At the r²SCAN+U shifted to the HSE06 gap level, Bi<sub>5</sub>MnFe<sub>4</sub>O<sub>15</sub> [No. 1] shows a calculated absorption onset relative to the band gap of 0.57 eV, an energy at which direct absorption first reaches 10 per micrometre of 3.63 eV, a direct absorption coefficient at 589 nm of 0.00 per μm and a photovoltaic efficiency limit of a 0.5 μm film from direct optical transitions of 3.4 %.